- aqueous conversion of [Ba(C2H4NO2)(H2O)8]⁺ (distorted tricapped trigonal prismatic, singlet, ligand bound by 1 carboxyl O) to [Ba(C2H4NO2)(H2O)6]⁺ (dodecahedral, singlet, ligand bound by 2 carboxyl O), balanced by liquid water; ligand, in any protonation state: glycinate: ωB97M-V/SMD//B3LYP-D4 with no outer waters (remark: not checked against measurements) Gibbs energy change under standard-state conditions at 25 °C -2.4 kJ mol⁻¹
- gaseous GaMe2, name: dimethylgallium: ωB97M-V without VV10//ωB97X-D3(BJ) total dipole moment 0.43 D
- elementary step CH₃C(C)C(C)CH₂* + O* → CH₂C(C)C(C)CH₂* + OH* on Ru(0001): RPBE//rev-vdW-DF2 activation barrier from reactants adsorbed at infinite separation 1.69 eV
- alpha-Ga₂O₃ (#167), F incorporated on the O sublattice: DD-RSH-CAM d_NN(F–Ga) at q = +1 2.02 Å, off-center displacement of F (charge state +1) 0.13 Å